When In2SeTe in P63mc is calculated with HSE06+D3, the computed min. direct gap is 0.948 eV and the reciprocal of the direction-averaged inverse hole effective mass is 0.250 m₀.
We ran PBEsol on N substituting for O (site 4 of 4) in O8Ti3V in P2/m (1 of 32 replaced) and found that its electronic density of states near the Fermi level (within about 0.4 eV) is 0.206 states/eV per atom, its DOS spin polarization near EF is 75.11 %, its net spin magnetic moment per cell is 3 Bohr magnetons and its maximum spin magnetic moment on a single atom is 0.646 Bohr magnetons.
When Cr2Pd9Sb in P4/mmm is calculated with HLE17, the electronic density of states near the Fermi level (within about 0.4 eV) is 0.887 states/eV per atom, the DOS spin polarization near EF is 41.13 % and the maximum spin magnetic moment on a single atom is 4.081 Bohr magnetons.
We ran PET-MAD-S 1.6 (machine-learned potential) on AgPt2Zn2 in P4/mbm and found that its formation energy from the elements is -0.42 eV per atom.